Computed values

formula, system, method, "distance from the Rh atom to its nearest neighbour, O (charge +1) [Å]", displacement of the Rh atom from the lattice site (charge +1) [Å], "distance from the Rh atom to its nearest neighbour, O (charge 0) [Å]", displacement of the Rh atom from the lattice site (charge 0) [Å], "distance from the Rh atom to its nearest neighbour, O (charge -1) [Å]", displacement of the Rh atom from the lattice site (charge -1) [Å]
tetragonal rutile tin dioxide, Rh atom occupying a Sn lattice site, DFT (r2SCAN), 1.96, 0.00, 1.98, 0.00, 2.04, 0.00